DFT results

gallium(III) nitride, Ir atom occupying a Ga lattice site (Ir_Ga), charge +1, spin 1/2, about Cs symmetry, nucleus: Ga with 4 N at 1.93 to 1.94 Å, 3.26 Å from the atom with the most spin, mean of 2 alike by DFT-HSE06 (remark: the isotropic part lacks core polarization) -> isotropic ⁶⁹Ga hyperfine coupling a 21.5 MHz, axial ⁶⁹Ga hyperfine coupling b (A∥ = a + 2b) 3.68 MHz
β-Ga2O3 in C2/m, C on O's site next to C on O's site, charge +1, spin 1/2, on the O site with 3 Ga at a mean 1.91 Å and the O site with 3 Ga at a mean 1.91 Å, about Ci symmetry, nucleus: Ga with 3 O at 1.81 to 1.87 Å and 1 C at 1.97 Å, 1.97 Å from the atom with the most spin, mean of 2 alike by DD-PBE0 on HSE06 geometries (remark: the isotropic part lacks core polarization) -> isotropic ⁶⁹Ga hyperfine coupling a 687 MHz, axial ⁶⁹Ga hyperfine coupling b (A∥ = a + 2b) 36.5 MHz